compound, symmetry, theory, result
Ta6Fe5Ni, Immm, DFT (r2SCAN), plasma energy ħω_p 4.36 eV; Fermi-surface rms average of v_F 4.05 ×10⁵ m/s; λ × ρ_0 11.2 ×10⁻¹⁶ Ω m²; minimum unscreened plasma frequency 4.13 eV; largest principal plasma frequency 4.65 eV; product of bulk resistivity and mean free path (ρ_0λ) along the optimal axis 9.69 ×10⁻¹⁶ Ω m²
Ni1 Si1 V2, "P4/mmm, No. 123", DFT (r2SCAN), average V Bader charge 0.74 e; average Ni Bader charge -0.83 e; average Si Bader charge -0.64 e
Au1 Mg4 Pt1, "P4/mmm, No. 123", DFT (r2SCAN), elastic shear modulus 20.8 GPa; elastic modulus 56.4 GPa; Poisson ratio 0.36; density ρ 6.46 g/cc; bulk modulus 66.7 GPa; universal elastic anisotropy (A_U) 0.17
Hf2NiPdSn2, Pm, DFT (r2SCAN), formation enthalpy -0.71 eV per atom
Ba1 Ga2 Sr2, "P4/mbm, No. 127", DFT (r2SCAN), average Ba Bader charge 0.52 e; average Sr Bader charge 1.26 e; average Ga Bader charge -1.52 e
In1 La6 Se5, "C2/m, No. 12", r2SCAN+rVV10, La 5d PDOS at E_F (states/eV/La atom) 0.62; La 4f PDOS at E_F (states/eV/La atom) 0.14; In 5s PDOS at E_F (states/eV/In atom) 0.002; In 5p PDOS at E_F (states/eV/In atom) 0.48; Se 4p PDOS at E_F (states/eV/Se atom) 0.061
C2H8AuClN4S2, "C2/c, No. 15", r2SCAN+rVV10, shortest N–H bond length 1.01 Å; shortest C–N bond length 1.33 Å; shortest C–S bond length 1.72 Å; shortest H–Cl bond length 2.24 Å; shortest Au–S bond length 2.29 Å
Ca2 Ga4 In1 Ir3, "P-4m2, No. 115", DFT (r2SCAN), formation enthalpy -0.56 eV per atom